[r2SCAN ΔSCF on r2SCAN+rVV10 geometries] H-covered Si(100)-p(2×1) with all dimers doubly occupied (one H per dimer Si), surface Si atom (bonded to 4 Si; 1.2 Å below the surface's top heavy atom; one of 8 alike): Si 2p3/2 BE (vs. E_vac, one-point calibration to experiment) = 103.87 eV, Si 2p3/2 binding energy shift relative to the substrate peak = 0.02 eV, initial-state part of BE(Si 2p3/2) − BE(substrate Si 2p3/2) = -0.06 eV, ΔBE_final(Si 2p3/2) vs. substrate peak = 0.08 eV
[ωB97M-V/SMD//B3LYP-D4] the second transition state in the aqueous cleavage of the Si-O bond of SiF3-OSiH3 (a cluster model of SiO2) by HF with acetic acid, 3 further explicit waters, etchant at 1 mol/L, its parts already together, associative path; at this point: Si-O forms and 2 H transfers: Wiberg bond order between the central Si and the leaving O = 0.55, IAO charge on the central Si atom = 2.00 e, IAO partial charge of the leaving oxygen atom = -0.98 e, WBI of the forming Si–O bond = 0.22
[HSE06 + Boltzmann transport with a constant relaxation time] orthorhombic YWC2 (Pnma), r2SCAN cell and atomic positions, with c > a > b (remark: the same calculation in r2SCAN missed its lab check on Hall coefficients for a constant mean free path; the mean Hall coefficient's sign depends on the scattering that is assumed; so anisotropic that a polycrystal's value can lie far from the mean): ordinary low-field Hall coefficient RH for B ∥ a at 295 K (negative for electrons) = 2.51 ×10⁻¹⁰ m³/C, 295 K ordinary Hall coeff. (low field, B along b, − for electrons, + for holes) = -8.64 ×10⁻¹⁰ m³/C, normal Hall coefficient at 295 K in a weak magnetic field parallel to c (negative for n-type conduction) = 7.10 ×10⁻¹⁰ m³/C, ordinary RH at 295 K (low-field limit, directional average, negative if electron-like) = 0.323 ×10⁻¹⁰ m³/C
[PBE0-D3(BJ)//ωB97X-D3(BJ)] gas-phase dissociative ionization e⁻ + LuMe3 → LuMe2 + CH3⁺ + 2 e⁻ (remark: not checked against measurements): thermodynamic threshold energy at 0 K = 12.70 eV
[HSE06 on r2SCAN geometries] non-crystalline In-Ga oxide of metal composition In:Ga = 1:1, Ga atom (bonded to 6 O; 3.69 Å from the defect) at an O vacancy holding one H (charge +1; as H on metal; the missing O was bonded to 4 In; nearest metals In at 2.2 Å, In at 2.3 Å, In at 2.4 Å, In at 2.5 Å and In at 3.7 Å) (remark: such values missed their lab check; a learned potential made the glass): NQCC C_Q for Ga-71 = 26.9 MHz
[PBEsol] P_Si substitution at the Σ11 (113)[1-10] STGB in CaF2-type CoSi2, segregant areal density 1.07 nm^-2 (remark: not checked against measurements): ΔE_seg, most stable site, referenced to the like site in bulk CoSi2 (negative for binding) = -0.25 eV
[binary-encounter-Bethe (BEB) theory on Hartree-Fock orbitals with an ωB97M-V threshold] gaseous Sb2, name: diantimony (remark: not checked against measurements): total electron impact ionisation cross-section at 10 eV = 1.51 Å², total electron impact ionisation cross-section at 12 eV = 3.48 Å², total electron impact ionisation cross-section at 15 eV = 5.74 Å², total electron impact ionisation cross-section at 20 eV = 8.36 Å², total electron impact ionisation cross-section at 30 eV = 10.7 Å², total electron impact ionisation cross-section at 50 eV = 11.3 Å²
[HSE06] monoclinic InGaZnO4 (P2/m), Al-F pair (Al_{Ga}–F_{i}), Ga and Zn ordered in rows, charge 0, spin 1/2, about C1 symmetry, nucleus: Ga with 5 O at 1.87 to 2.14 Å, 3.44 Å from the atom with the most spin (remark: the isotropic part lacks core polarization): smallest-magnitude principal value of the ⁶⁹Ga hyperfine tensor = -31.3 MHz, intermediate-magnitude principal value of the ⁶⁹Ga hyperfine tensor = -33.2 MHz, principal value of A(⁶⁹Ga) with the greatest magnitude = -34.5 MHz
[LDA] perovskite CaTiO3 with 3 Ti replaced by Hf in a supercell of 8 formula units, constant-strain, single-domain values at 0 K for one stress-free quasirandom P1 structure, pseudocubic axes ordered a ≤ b ≤ c (remark: the same calculation in r2SCAN+rVV10 missed its lab check; seems to include a switch that may be irreversible; the cell is polar, so this may be a frozen ferroelectric's response; r2SCAN+rVV10 overestimates undoped CaTiO3's permittivity): secant permittivity along a between ±1 MV/cm = 128, induced polarization along the a axis at 1 MV/cm for the stiffer field polarity = 6.04 μC/cm², Wst (1 MV/cm, E ∥ a, stiffer sense) = 2.84 J/cm³, field-induced polarization along a at 1 MV/cm (softer sense) = 16.43 μC/cm², ESD at 1 MV/cm along a (softer bias polarity) = 6.03 J/cm³
[r²SCAN] Ag, P at a substitutional site (remark: the same calculation in PBEsol missed its lab check): relaxation volume = -1.4 Å^3, biaxial strain coefficient of the formation energy, (111) plane, tensile strain positive = 10 meV/%, dE_f/dε (uniaxial stress ∥ [100], tensile ε > 0) = 1 meV/%
[rev-vdW-DF2] the reaction cyclo[CH2CHCHCHCHCH]* → C6H6* + H* on Rh(111) precovered with 7.9 CO per nm², 1.01 nm² cell (remark: not checked against measurements): reaction energy with each species adsorbed separately = -0.60 eV
[rev-vdW-DF2//r2SCAN+rVV10] CoCp2 adsorbed on Si0.5Ge0.5(100)-(2×1), with one H on each dimer atom, intact molecule, surface coverage 0.82 nm^-2 (remark: not checked against measurements; the gap nearly closes, so it's sensitive to the cell and method; one random arrangement of the alloy): adsorption energy (negative if bound) = -0.51 eV